First-principles data

| crystal | symmetry | system | theory | DOS within ~0.4 eV of E_F [states/eV per atom] |
|---|---|---|---|---|
| B20 NiSi | P213, #198 | arsenic incorporated on the nickel sublattice (As_Ni), on 1 of 16 sublattice sites | rVV10 | 0.337 |